NbSi₂ (space group Cmcm); RPA@r2SCAN; formation energy: -0.4 eV per atom [expt.: NbSi2 (hexagonal, P6222): formation enthalpy = -138.1 kJ/mol, or -0.4771 eV/atom (298 K)]